Simulation summary

a collision-limit estimate on r2SCAN-D4//PBE0-D3(BJ) predicts that the gas-phase reaction Ge(CH2tBu)Cl3 → GeCl3 + CH2tBu (remark: not checked against measurements) has a log₁₀ of the upper-bound high-pressure-limit rate coefficient in s⁻¹ at 200 °C of -11.5, a log₁₀ of the upper-bound high-pressure-limit rate coefficient in s⁻¹ at 300 °C of -5.9 and a log₁₀ of the upper-bound high-pressure-limit rate coefficient in s⁻¹ at 400 °C of -2.0. ωB97M-V/SMD//B3LYP-D4 gives the third intermediate in the aqueous cleavage of the Si-F bond of SiF3-F by HO2⁻ (keeping its O-O bond) (3 further explicit waters, etchant at 1 mol/L, associative path; at this point: adduct) a Si-F WBO (bond to leaving group) of 0.52, a central Si atomic charge (IAO) of 1.99 e and a net atomic charge of the leaving F from IAO population analysis of -0.64 e. harmonic transition-state theory on rev-vdW-DF2 predicts that HCl* → Cl* + H* on Cl-precovered Ir(111) (6.8 Cl atoms/nm²) (1.03 nm² cell) (remark: this method missed its lab check on clean surfaces' barriers) has a log10 kb (s⁻¹ per site, unit coverages) at 300 °C of 5.8. rev-vdW-DF2 predicts that the reaction Al(dmap)Cl* → AlCl* + dmap* on Al-terminated θ-CuAl2(001) (dmap: 1-dimethylamino-2-propoxide) (remark: this method puts whole depositions too far uphill) has an energy change of the surface reaction, each species adsorbed on its own of 0.41 eV. r2SCAN predicts that an In atom (bonded to 6 O; to 5 O without the defect; 2.76 Å from the defect) at interstitial H (charge -1; as a hydroxyl; nearest metals Zn at 2.5 Å, Ga at 2.6 Å, In at 2.8 Å, In at 2.9 Å and In at 3.0 Å) in amorphous mixed oxide of indium, gallium and zinc in the atomic proportions 2:3:1 (remark: such values missed their lab check, which had only other elements; a learned potential made the glass; metals trap two of the electrons, and in HSE06 such forms are almost never as stable as charge +1; includes a lasting rearrangement of the glass) has a ¹¹⁵In nuclear quadrupole coupling constant (C_Q) of -112 MHz and an EFG tensor asymmetry of 0.53. transition-state theory on optB88-vdW//r2SCAN+rVV10 gives the reaction Si(nPr)Cl3 → SiC3H7* + Cl* + Cl* + Cl* (Si(nPr)Cl3 = trichloro(propyl)silane) on bare Ru(0001) (1.01 nm² cell, gas at 10 Pa) (remark: r2SCAN+rVV10 missed its lab check on sticking probabilities; with estimated vibrations) a common logarithm of the forward reaction rate coefficient (per second, from the adsorbed state) at 250 °C of 6.7. HISS predicts that a single Si vacancy in the near-interface region of HfO₂ on (001)-oriented Si (3.1 Å into the Si from interface 1, the upper (001) face of Si against HfO2, at a site bonded to 4 Si, Fermi level at the VBM of Si, against Si) (remark: one site in one model; includes a wider rearrangement of the stack; not converged with the cell's size; not checked against measurements) has a formation energy of the defect with charge q = +2 of 1.75 eV. HSE06 ΔSCF on r2SCAN geometries gives the Fᵢ–Sn(Ge) center in zinc-blende SiGe (F-43m, No. 216) (an ordered alloy, charge +1, atom: Sn with 1 F at 2.13 Å and 3 Si at 2.50 to 2.52 Å, part of the defect) (remark: such values missed their lab check, which had only other elements; the reference defect: metastable, as the same atoms form a lower defect; one k-point can split like atoms by about 0.3 eV) a Sn 3d core-level shift with respect to Sn_Ge in the 0 charge state of 1.09 eV. r2SCAN with semicore states gives an O atom (bonded to 1 In, 2 Ga and 1 Zn at 1.83 to 2.29 Å) in low-density a-InGaZnO₄ (ρ = 5.24 g/cm³) (defect-free, quenched sample 3) (remark: such values missed their lab check; a learned potential made the glass) a ¹⁷O QCC (C_Q) of -3.51 MHz. HISS gives Fᵢ in monoclinic hafnia (P2₁/c, No. 14) (net spin 1 μB at charge 0 and 0 μB at charge -1, in a metastable form at charge 0) (remark: the host also self-traps holes; such values missed their lab check) an Eem for hole capture at q = -1 (vertical, if radiative) of 0.14 eV and a vertical photoionization energy for hole emission from charge state 0 of 3.53 eV. HSE06 gives wurtzite-type Al₀.₆₇Sc₀.₃₃N with gadolinium substituted on 2.08% of the cation sites (stress-free, one quasi-random Al31Sc16GdN48 cell) (remark: not checked against measurements) an a lattice parameter of 3.279 Å and a unit-cell edge c of 5.005 Å. HSE06 predicts that a vacancy of O in α-Al2O3 (R-3c) (in its lowest form at each charge) (remark: not checked against measurements) has a defect relaxation volume in charge state +1 at EF = E_VBM of 0.8 Å3 and a ΔV_rel (q = +1, EF = EC) of 9.0 Å3. ωB97M-V//ωB97X-D3(BJ) predicts that the gas-phase dissociative ionization e⁻ + Co(acac)2 → Co(acac)⁺ + acac + 2 e⁻ (acac: acetylacetonato) (remark: not checked against measurements) has an Eth (thermochemical, 0 K) of 11.13 eV. PBEsol ΔSCF on r2SCAN+rVV10 geometries gives a surface Rh atom (bonded to H and 9 Rh, and to As of the adsorbate; 0.1 Å above the adsorbate-free surface's top heavy atom; one of 3 alike) beside reacted AsH3 (split into As (on Rh) and 3 × H (on Rh)) on bare Rh(111) (coverage 1.01 per nm²) (remark: its lab check passed, but had no case like this; other products may be lower) a Rh 3d5/2 core-electron binding energy (CEBE) from EF on a scale anchored to one measured line of 307.02 eV and a Rh 3d5/2 BE shift from the substrate signal of -0.20 eV. PBEsol ΔSCF on HSE06 geometries gives an Al atom (bonded to 5 O at 1.82 to 1.97 Å; 4.7 Å into the amorphous Al2O3 from the interface) in a stack of amorphous Al2O3 on amorphous InGa3Zn2O8 (remark: atoms' shifts narrowly missed their lab check; one small model of the interface; the frozen core made Al's shifts 12% off in test molecules) an Al 2p core-electron binding energy shift (ΔCEBE), with the a-Al₂O₃ interior average set to zero of -0.21 eV, an initial-state contribution to the Al 2p core-level shift relative to the mean line inside the amorphous Al₂O₃ of -0.23 eV and a total minus initial-state Al 2p core-level shift (both relative to the mean line inside the amorphous Al₂O₃) of 0.02 eV. RPA@PBEsol//r2SCAN+rVV10 gives WF₆ adsorbate on the (101) surface of α-cristobalite SiO₂ bearing 2.4 Me3SiO– and 2.4 OH groups per nm² (coverage 0.61 per nm², intact) (remark: not checked against measurements; one of several forms of this termination) an electronic adsorption energy ΔE_ads, exothermic negative of -0.20 eV. harmonic transition-state theory on RPBE//rev-vdW-DF2 predicts that O–Si bond scission of SiO* to O* + Si* over the Al/Ir termination of IrAl(110) (remark: a pose that displaces a surface atom is lower; only an estimate, as no saddle converged) has a 200 °C forward rate constant, log10(k/s⁻¹) of 3.7, a 300 °C forward rate constant, log10(k/s⁻¹) of 5.2 and a 400 °C forward rate constant, log10(k/s⁻¹) of 6.2. r2SCAN predicts that Hg(Zr) in monoclinic zirconium dioxide (charge -2) (remark: such values missed their lab check, which had only other elements) has an average initial-state Zr 3d core-level shift (CLS, binding-energy scale) from pristine bulk for 2 atoms in the shell 3.4 Å from the defect center, lower in value of the shell's 2 environments of -0.46 eV, an initial-state ΔEB(Zr 3d) w.r.t. perfect crystal (one atom at r = 3.4 Å from defect center, higher-valued of 2 site types at this r) of -0.35 eV, an initial-state Zr 3d core-level binding-energy shift relative to the perfect crystal (single atom 3.5 Å from the defect center, lower value of the 2 inequivalent sites at that distance) of -0.50 eV, an initial-state Zr 3d core-level binding energy shift relative to the pristine crystal, averaged over 3 atoms at 3.5 Å from the defect center (higher value of 2 inequivalent site types at that distance) of -0.37 eV and a Zr 3d XPS binding energy shift from the pristine host (initial-state approximation, one atom 3.9 Å away from the defect center) of -0.53 eV. r2SCAN predicts that the WC-type WC (20-25) twin boundary (remark: not checked against measurements) has an ideal work of cleavage of the bulk crystal on the GB planes of 9.76 J m⁻². transition-state theory on optB88-vdW//r2SCAN+rVV10 gives MoCl5 adsorbed on a full inhibitor layer of (dimethylamino)trimethylsilane (bound by SiMe3(NMe2) + H* → SiC3H9* + C2H7N; 3.9 per nm²) on OH-terminated amorphous Ta₂O₅ (4.7 OH nm⁻²) (1.27 nm² cell, gas at 10 Pa) (remark: not checked against measurements; one patch of a glass that a learned potential made; the slab has a lower form; with estimated vibrations) a lg θeq for molecular adsorption at 400 °C, with no reactions considered of -8.2. ωB97M-V/C-PCM//B3LYP-D4 predicts that the solution-phase reaction H₂O₂ + SiH₂(SiH₃)₂ → SiH₂(OOH)(SiH₃) + SiH₄ (solvent: water) (undissociated molecules at 1 mol/L in pure water, no explicit solvent) (remark: checked against only a few measurements) has a ΔG_rxn at 25 °C of -60.8 kJ mol⁻¹. r2SCAN+rVV10 gives one Na atom on suspended single-layer 1H-WS₂ with two adjacent S2 double vacancies, each an empty column (remark: this method missed its lab check) a binding energy at the most stable site, relative to the free atom (positive = bound) of 2.56 eV, a transition-state energy for penetration relative to the free atom of 2.14 eV, an energy change on moving one Na atom from the bulk to its most stable site of -1.42 eV, an E_f of the penetration transition state (μ_Na = bulk Na) of 3.28 eV, an energy change from an adatom on the pristine sheet to the most stable site of -1.51 eV and an energy difference between the penetration transition state and an adatom on the pristine sheet, positive if the transition state is higher of 3.19 eV. r2SCAN+rVV10 predicts that an N atom (in NH4, which has no bond to the surface; bonded to 4 H; donating 3 H bonds to O) of reacted NH3 (turned into NH4 (with H from the slab, with no bond to the surface)) on (001)-oriented anatase TiO₂ after surface hydroxylation (4.7 × 10¹⁴ terminal OH groups/cm²) (coverage 0.78 per nm²) (remark: the real surface's full reconstruction is left out; other products may be lower) has a N-H bond length (min) of 1.01 Å, a N-H bond length (max) of 1.07 Å, a H-to-acceptor separation in the shortest hydrogen bond donated to oxygen of 1.60 Å and a height above the topmost non-hydrogen atom of the adsorbate-free surface of 1.4 Å. r2SCAN predicts that interstitial H near the a-HfO₂/a-SiO₂ interface (5.5 Å into the amorphous HfO2 from interface 2, bonded to 1 O at charge +2, bonded to 3 Hf at charge -1, Fermi level at the VBM of amorphous HfO2, against H2 molecules) (remark: one site in one model; a charge may be bound only by the small cell; not checked against measurements) has a formation energy of the defect with charge q = +2 of -1.94 eV. HSE06 on r2SCAN geometries predicts that a Ga atom (bonded to 5 O; 3.72 Å from the defect) at an O vacancy holding one H (charge -1; as H on metal; the missing O was bonded to 3 Ga; nearest metals Ga at 2.1 Å, Ga at 2.2 Å, Ga at 2.3 Å, Ga at 3.1 Å and Ga at 3.7 Å) in amorphous In-Ga oxide (In:Ga = 1:5) (remark: such values missed their lab check; a learned potential made the glass; metals trap two of the electrons, and in HSE06 such forms are almost never as stable as charge +1; includes a lasting rearrangement of the glass) has a quadrupole interaction constant C_Q of the ⁷¹Ga nucleus of -19.1 MHz. PBE0-D3(BJ)//ωB97X-D3(BJ) predicts that the gas-phase ion-pair formation e⁻ + CF3CF2CHF2 → C2F5⁻ + CHF2⁺ + e⁻ (parent molecule: 1,1,1,2,2,3,3-heptafluoropropane) (remark: not checked against measurements) has an Eth (thermochemical, 0 K) of 10.81 eV. PBEsol predicts that wurtzite-type AlN with scandium substituted on 20.8% of the cation sites (stress-free, one quasi-random Al38Sc10N48 cell, uniform polarization reversal through the layered hexagonal structure) (remark: the same calculation in r2SCAN+rVV10 missed its lab check; real films switch at far lower fields) has an intrinsic coercive field from the maximum slope of the switching path, forward of 16.0 MV/cm and a backward intrinsic coercive field (maximum-slope estimate from the switching path) of 16.0 MV/cm. HSE06 (partly with r2SCAN force constants) + T-matrix and Boltzmann transport gives Sb(B) in zinc-blende boron phosphide (neutral, 1e20 defects/cm³) (remark: the same calculation in r2SCAN missed its lab check; rough, as its electronic state depends on the k-points) a κ_lat at 300 K with the defects modeled as pure mass disorder of 148 W/mK and a LTC at 300 K with the defect modelled solely by changes in interatomic force constants of 177 W/mK. transition-state theory on rev-vdW-DF2//r2SCAN+rVV10 gives the reaction nPrCOOH → C4H7O2* + H* (by C-H scission; nPrCOOH = butanoic acid) on bare W(110) (1.13 nm² cell, gas at 10 Pa) (remark: this method missed its lab check on sticking probabilities) a common logarithm of the rate coefficient for the reverse process (per second) at 250 °C of 6.6 and a log10 of the reactive sticking coefficient at 250 °C of 0.0. LDA predicts that the polar Pca2₁ phase of HfO₂ with 18.8 cat.% La and compensating vacancies on 4.69% of O sites (stress-free, one quasi-random Hf26La6O61 cell, single domain, axis 1 the long one and 3 along the polarization as counted from fluorite) (remark: not checked against measurements; the polar phase is strongly distorted) has a piezo coefficient d33 of -1.6 pm/V, a piezo coefficient d31 of -1.3 pm/V, a piezo coefficient d32 of -0.4 pm/V, a piezo coefficient d15 of 1.5 pm/V, a piezo coefficient d24 of 5.1 pm/V and a d33,f (clamped film, along c) of -2.18 pm/V. rev-vdW-DF2 predicts that the reaction Ti(CH3CH(CH3)OH)(CH3CH(CH3)O)N* → Ti(CH3CH(CH3)O)N* + CH3CH(CH3)OH* on N/Ti-terminated TiN(100) (remark: this method puts whole depositions too far uphill) has an energy change of the surface reaction, each species adsorbed on its own of 0.83 eV. PBE0-D3(BJ)//ωB97X-D3(BJ) gives the AlO + Cl channel of gas-phase AlOCl dissociation (remark: not checked against measurements) a BDE(0 K) of 4.26 eV.